{"compound": "ScCd3 (0001) surface", "space_group": "P63/mmc", "system": "film 9.8 angstroms in thickness", "method": "optB88-vdW", "remark": "doubtful", "D(E) averaged from about 0.2 eV below to about 0.2 eV above EF [states/eV per atom]": 0.720}
{"compound": "Fe2PtNi9", "space_group": "P-3m1", "method": "SevenNet-0 (machine-learned potential)", "remark": "without LO-TO splitting", "highest-frequency Γ mode without LO–TO splitting [cm^-1]": 281}
{"compound": "B2 NiMn (110) surface", "space_group": "Pm-3m", "system": "film 8.1 angstroms in thickness", "method": "PBEsol", "magnetic moment per atom [μB/atom]": 2.2}
{"compound": "Cs2ZrPAs", "space_group": "Immm", "method": "RPBE", "D(E) averaged from about 0.2 eV below to about 0.2 eV above EF [states/eV per atom]": 1.146}
{"compound": "monoclinic sodium hydroxide (010) surface", "system": "film 5.1 angstroms in thickness", "method": "PBEsol", "E_surf [J/m2]": 0.5}
{"compound": "NiRu (11-20) surface", "space_group": "R-3m", "system": "film 3.9 angstroms in thickness", "method": "WC", "D(E) averaged from about 0.2 eV below to about 0.2 eV above EF [states/eV per atom]": 2.029}
{"compound": "Al3PAs2", "space_group": "P3m1", "system": "neutral vacancy on the Al sublattice (next to 4 As), 24-atom supercell", "method": "revPBE", "calculated max. energy gap near EF [eV]": 1.156, "calculated HOMO-LUMO energy gap ΔEHL [eV]": 0.000}
{"compound": "Mg2SnZn9O12", "space_group": "P31m", "method": "PBEsol", "formation enthalpy [eV atom⁻¹]": -1.6}